r2SCAN meta-GGA predicts that tetragonal TiNi4PtAl2 (I4/mmm, no. 139) has a bulk modulus B of 200 GPa.
r2SCAN meta-GGA gives HP3-silicon disulfide a bulk modulus B of 30 GPa.
r2SCAN+rVV10 with HSE06 band edges gives a film of LiPd (10-11) on AlGaN2 (100) [wurtzite (11-20)], lattice match 3 (remark: this method failed a lab check: a barrier's change between two metals on one substrate) an E_c − E_F at the interface of 2.06 eV and an E_F − E_v at the interface of 2.33 eV.
HSE06 with spin–orbit coupling predicts that the Zn0.0625Cd0.9375Se/Zn0.125Mg0.875Se heterojunction, pseudomorphic on InP(001) has a conduction band offset ΔE_c (positive if lower in Zn0.0625Cd0.9375Se) of 1.13 eV, a valence band offset ΔE_v (positive if lower in Zn0.125Mg0.875Se) of 0.814 eV, a calculated bandgap of Zn0.0625Cd0.9375Se of 1.36 eV and a calculated bandgap of Zn0.125Mg0.875Se of 3.30 eV.
r2SCAN+rVV10 with HSE06 band edges gives Fm-3m SrO(100) on Pca21 HfO2(100) a valence band offset ΔE_v (positive if lower in HfO2) of 1.05 eV and a conduction band offset ΔE_c (positive if lower in HfO2) of -0.212 eV.
r2SCAN+rVV10 predicts that a K2Te (111)/Na3P (0001) stack, lattice match 2 has a work of separation of 0.341 J/m², a shortest film–substrate distance of 3.07 Å and an interface dipole of -0.399 eV.
r2SCAN+rVV10 gives a NaMgF3 (010)/Bi2TeO6 (010) stack a work of separation of 1.27 J/m², a shortest film–substrate distance of 2.03 Å and an interface dipole of -0.976 eV.
r2SCAN meta-GGA gives tetragonal MgPd11P2(102) surface (P4/mmm, no. 123) a surface energy of 1.54 J/m².
r2SCAN with HSE06 band edges predicts that PtZr/a-Al2O3 (remark: a learned potential made the glass; doubtful) has an E_F − E_v at the interface of 4.45 eV.
r2SCAN+rVV10 with HSE06 band edges gives a film of NiAl (110) on CaO (100) (remark: this method failed a lab check: a barrier's change between two metals on one substrate) an E_c − E_F at the interface of 2.43 eV and an E_F − E_v at the interface of 2.88 eV.
r2SCAN+rVV10 predicts that P21/m V2O5(001) on F-43m CdTe(110) has a work of separation of 0.424 J/m², a shortest film–substrate distance of 2.34 Å and an interface dipole of 1.71 eV.
r2SCAN+rVV10 predicts that a MgGeAs2 (100)/MgCN2 (01-12) stack has a work of separation of 0.512 J/m², a shortest film–substrate distance of 2.15 Å and an interface dipole of 0.976 eV.